First-principles data

Q: What does r²SCAN give for a regular Al-O bond near the interface of amorphous Al2O3 on amorphous SiO2 (0.1 Å into the amorphous Al2O3 from interface 2, total charge 0, reaction: Al-O + H2 → Al-H + H-O) (remark: one path at one site in one model; the bonds that change differ from those named; more than one step, with one saddle converged; not checked against measurements)?
A: The energy of the transition state relative to the neutral site alone and H2 in the gas is 2.48 eV.

Q: What does r2SCAN+rVV10 give for the oxygen monovacancy in the near-interface region of nitrogen-incorporated SiO₂ on the 4H-SiC polar faces (0.6 Å into the amorphous SiO2 from interface 2, the C face, (000-1), of 4H-SiC against nitrided SiO2, total charge 0, reaction: Si-C + H2 → Si-H + H-C) (remark: one path at one site in one model; may include a change elsewhere in the stack; not checked against measurements)?
A: The energy of the transition state relative to the neutral site alone and H2 in the gas is 2.30 eV and the energy of the final state relative to the neutral site alone and H2 in the gas is -0.04 eV.